Simulation summary

compound	space group	functional	formation energy per atom [eV per atom]
Nb-V-Ga compound NbV<sub>2</sub>Ga<sub>4</sub>	#139	DFT (r2SCAN)	-0.34